- RhNi₃Se₈ (R3̄, #148), (101̄1) slab, slab: large: the study of adsorption in BEEF-vdW (on RPBE's structures) Bayesian error estimate σ for the adsorption energy of sulfur (BEEF-vdW) 0.12 eV